Simulation summary

We ran r²SCAN on a (110) slab of Ti₂HfO₆ [No. 60] and found that its ionization energy is 7.57 eV.
We ran r²SCAN on V6CrGe [Pm-3] and found that its bulk modulus is 179 GPa.
We ran PBEsol on a (11-21) slab of Ga₃Pd₂La [No. 191] and found that its work function is 3.91 eV.
When a (112) slab of InCo₄Ge₆ [No. 121] (treated as non-magnetic) is calculated with r²SCAN, the surface energy is 1.14 J/m².
When AuHf [No. 129] is calculated with PBEsol, the volume is 18.8 Å³ per atom.
When the (001) surface of La9As5O5 [P4/n] is calculated with RPBE, the adsorption energy of H by RPBE is -0.34 eV.
We ran r²SCAN on Sc₁₆Pt₁₅FeO₅₆ [No. 12] and found that its density is 7.99 g/cm³, its energy above competing phases is 7 meV/atom and its cohesive energy is 5.73 eV/atom.
We ran HSE06 on BaGaN [C2/m] and found that its formation energy is -0.49 eV per atom.
We ran the study of a defect (r2SCAN, against HSE06's band edges) on indium-site mercury in ordered In₀.₇₅Al₀.₂₅P [No. 215] and found that its defect's formation energy in mid-gap, under the growth that favours it is 0.66 eV.
When a neutral missing sulfur atom in AlZnAsS [No. 160] (in the sulfur-rich limit) is calculated with r²SCAN, the formation energy is 4.19 eV.
When ThSr₂O₄ [No. 55] is calculated with r²SCAN, the elongation of the equilibrium shape is 1.004, the flatness of the equilibrium shape is 1.04, the share of the equilibrium shape on its main form of face is 33 %, the mean surface energy of the equilibrium shape is 0.95 J/m², the formation energy of a 5 nm particle is -3.340 eV per atom and the sphericity of the equilibrium shape is 0.93.
When a (001) slab of AlHf₂ [No. 140] is calculated with PBEsol, the surface energy is 2.07 J/m².